DFT results

| Compound | Case | Method | Remark | Reaction energy from separated reactants to separated products [eV] |
|---|---|---|---|---|
| Si dangling bond back-bonded to three O atoms near the interface of SiO2 on Si0.5Ge0.5(001) strained to Si | 3.6 Å into the amorphous SiO2 from interface 2, total charge 0, reaction: Si• + HF → Si-F + H | LC-ωPBE | one path at one site in one model; not checked against measurements | -1.07 |
| HfO2/SiO2 on a Si(110) substrate | Si dangling bond (backed by three Si, a centre of the Pb family) near the interface, 0.8 Å into the Si from interface 4, the lower (110) face of Si against SiO2, total charge 0, reaction: Si• + H2 → Si-H + H | LC-ωPBE | one path at one site in one model; the same calculation in HSE06 missed its lab check | 1.04 |
| dangling bond on a Ge atom bound to three Si atoms in the vicinity of the unstrained Si0.75Ge0.25(001)–SiO2 interface | 0.5 Å into the Si0.75Ge0.25 from interface 2, total charge 0, reaction: Ge• + HF → Ge-F + H | HSE06 | one path at one site in one model; not checked against measurements | 1.21 |